DFT results

a 5-atom Mg cluster on α-cristobalite SiO2(101) with 2.4 OSiMe3 and 2.4 OH per nm², lowest form found, unreacted with the surface / rev-vdW-DF2 (remark: the same calculation in r2SCAN+rVV10 missed its lab check; an atom lies within the surface; may include a change of the surface itself; includes the cost of raising sunken adatoms to the surface; includes a change of depth between the clusters; rests on an intact structure that is metastable against reacting with the surface) / energy required to detach a single atom from the cluster onto the bare surface as an isolated adatom 0.35 eV
4-atom Zn cluster on CH3-terminated Si(111), with one CH3 per top-layer Si atom, most stable configuration found, no reaction with the surface / PBEsol (remark: the same calculation in r2SCAN+rVV10 missed its lab check; may include a change of the surface itself) / energy required to detach a single atom from the cluster onto the bare surface as an isolated adatom 0.88 eV
Zn_4 on NH-terminated TiN(111), NH filling every site of the next N layer, most stable configuration found, no reaction with the surface / RPBE (remark: the same calculation in r2SCAN+rVV10 missed its lab check; includes a change of depth between the clusters; a cluster changed between flat and heaped in this method; an idealized termination) / energy required to detach a single atom from the cluster onto the bare surface as an isolated adatom 0.36 eV
a 3-atom Ta cluster on monolayer MoSe2, lowest form found, unreacted with the surface / r²SCAN+rVV10 (remark: this method missed its lab check; rests on an intact structure that is metastable against reacting with the surface; the program warned about an electronic state) / energy required to detach a single atom from the cluster onto the bare surface as an isolated adatom 4.23 eV